Simulation summary

- monoclinic Ga2AlInAs2Sb2 [Cm, No. 8]: hybrid DFT (HSE06) formation enthalpy -0.3 eV/atom
- monoclinic Pd3MgP [P21/m, No. 11]: DFT (r2SCAN) formation enthalpy -0.6 eV/atom
- tetragonal W2La3N6 [I4/mmm, No. 139]: N12 (remark: doubtful: it includes the strain energy of another functional's geometry) formation enthalpy -1.0 eV/atom
- cubic AgAuMg2 [Fm-3m, No. 225]: DFT (r2SCAN) formation enthalpy -0.4 eV/atom
- Co3Cu [R-3m]: DFT (r2SCAN) formation enthalpy 0.0 eV/atom
- monoclinic Ga3Al5As6Sb2 [Cm, No. 8]: DFT (r2SCAN) formation enthalpy -0.4 eV/atom
- Ti3InN [C2/m]: PET-OMAD-S (machine-learned potential) formation enthalpy -1.0 eV/atom
- tetragonal Al2Ag2Sr [I4/mmm, No. 139]: rev-vdW-DF2 (remark: doubtful: it includes the strain energy of another functional's geometry) formation enthalpy -0.3 eV/atom
- hexagonal Hf4C2SbAs [P-6m2, No. 187]: PET-MAD-S 1.6 (machine-learned potential) formation enthalpy -1.1 eV/atom
- tetragonal Ir2LaB2C [I4/mmm, No. 139]: hybrid DFT (HSE06) (remark: doubtful: it includes the strain energy of another functional's geometry) formation enthalpy -0.6 eV/atom
- MgZn3SeTe3 [Pmm2]: MACE-MPA-0 (machine-learned potential) formation enthalpy -0.7 eV/atom
- rhombohedral CuNi2Co [R-3m, No. 166]: r2SCAN+rVV10 formation enthalpy 0.0 eV/atom
- Ti4CoSn [P4/mcc]: DFT (r2SCAN) formation enthalpy -0.2 eV/atom
- hexagonal MoHfSi [P-62m, No. 189]: PET-OMAD-S (machine-learned potential) formation enthalpy -0.7 eV/atom
- monoclinic Ni2PtPdSi4 [Pm, No. 6]: OFR2 formation enthalpy -0.5 eV/atom
- In2GaTe3 [C2/m]: DFT (PBEsol) formation enthalpy -0.3 eV/atom